At the DFT-PBEsol level, trigonal Hg5CdS3Se3 (space group P3m1, trigonal) shows a volume per atom of 27.1 Å³/atom.

According to rVV10, triclinic C20H10N4Se2 (space group P-1, triclinic) has a volume per atom of 11.0 Å³/atom.

At the DFT-HSE06 level, trigonal Sr3N2 (space group P-3m1, trigonal) shows a volume per atom of 24.5 Å³/atom.

At the DFT-PBEsol level, tetragonal Sr2Ti2Sb2OF2 (space group I4/mmm, tetragonal) (+2% biaxial strain in the (001) plane) shows a volume per atom of 19.4 Å³/atom.

According to PET-OMat-S (machine-learned potential), antifluorite Mg2C (+2% uniaxial strain along [111]) has a volume per atom of 13.7 Å³/atom.

At the DFT-HSE06 level, cubic MgLi3 (space group Pm-3m, cubic) shows a volume per atom of 20.4 Å³/atom.

According to DFT-PBEsol, rhombohedral Fe3CuSi4 (space group R3, rhombohedral) has a volume per atom of 11.0 Å³/atom.

At the DFT-r2SCAN level, Ti2CN (space group C2/m) (-3% uniaxial strain along [100]) shows a volume per atom of 9.7 Å³/atom.